formula  symmetry  case  theory  remark  specific surface energy [J/m2]
AlAg2  Cm  (010) slab, 8.7 Å thick film  PET-MAD-S 1.6 (machine-learned potential)  -  1.1
Cu5GaAl2  I4/mmm  (100) surface, 8.4 Å film  DFT-HSE06  doubtful: it includes the strain energy of another functional's geometry  1.1
V7Mo2  C2/m  (001) surface, 8.5 Å film  AM05  doubtful: it includes the strain energy of another functional's geometry  3.2
ReBaF6  R-3m  (11-20) slab, 3.7 Å thick film  r²SCAN+rVV10  -  0.4
lithium ozonide  Imm2  (100) slab, 5.4 Å thick film  DFT-PBEsol  -  0.2
Sn2Ti6O  Fm-3m  (111) slab, 4.8 Å thick film  DFT (LDA)  doubtful: it includes the strain energy of another functional's geometry  2.0
manganese monogermanide  P6/mmm  (10-10) slab, 15.9 Å thick film  DFT-r2SCAN  -  1.3
Cu3Au-type SnPt3  -  (311) slab, 4.8 Å thick film  PET-MAD-S 1.6 (machine-learned potential)  -  1.5
NbTi2Ge6  C222  (001) slab, 6.7 Å thick film  r²SCAN+D3(BJ)  -  2.0
RaN2  C2/c  (010) slab, 8.9 Å thick film  DFT-PBEsol  -  0.6
AgCa5  P4/mmm  (110) slab, 10.7 Å thick film  HISS+SOC  doubtful: it includes the strain energy of another functional's geometry  0.5
Mn2Sn3O8  C2/m  (100) surface, 10.0 Å film  DFT-HSE06  -  0.4
RhSn4  Ccce  (110) surface, 11.1 Å film  DFT-HSE06  doubtful: it includes the strain energy of another functional's geometry  0.7
rock-salt strontium monosulfide  -  (001) slab, 9.0 Å thick film  PET-OMat-S (machine-learned potential)  -  0.4
GaCuAu2Sc4  R-3m  (11-20) slab, 11.7 Å thick film  LDA (VWN)  doubtful: it includes the strain energy of another functional's geometry  1.4
Sc3Pd2Zn  P4/mmm  (110) surface, 9.3 Å film  r²SCAN+SOC  doubtful: it includes the strain energy of another functional's geometry  1.4
elemental ruthenium  R-3m  (11-20) slab, 5.4 Å thick film  DFT-r2SCAN  -  3.4
PbMgSSe  P-6m2  (11-20) slab, 3.9 Å thick film  DFT-r2SCAN  -  0.2
ZrCu3  P63/mmc  (0001) surface, 10.4 Å film  WC  doubtful: it includes the strain energy of another functional's geometry  1.9
WRb2F4Cl2  C2/m  (010) slab, 12.3 Å thick film  DFT-r2SCAN  -  0.3
InCuAg2S4  I-4  (100) slab, 8.4 Å thick film  DFT-r2SCAN  -  0.4
Cu4Ag5  Fmmm  (010) slab, 6.1 Å thick film  optPBE-vdW  doubtful: it includes the strain energy of another functional's geometry  1.1
Pt5Co3Fe2  P4/mmm  (110) slab, 7.6 Å thick film  DFT-HSE06  doubtful: it includes the strain energy of another functional's geometry  1.9
MnScSi  P4/nmm  (100) slab, 3.7 Å thick film  DFT-HSE06  doubtful: it includes the strain energy of another functional's geometry  1.8